First-principles data

| compound | case | functional | remark | nuclear quadrupole coupling constant of ⁸⁷Sr [MHz] | N↑ − N↓ in the atom's Voronoi cell [electrons] |
|---|---|---|---|---|---|
| antiferrodistortive O3SrTi | Ti vacancy, charge -1, spin 1/2, about C1 symmetry, nucleus: Sr with 12 O at 2.49 to 2.90 Å, 2.49 Å from the atom with the most spin | PBEsol on HSE06 geometries | this charge is never the stable one; the state is in doubt; some of the distortion may be the host's own | 23.3 | 0.000 |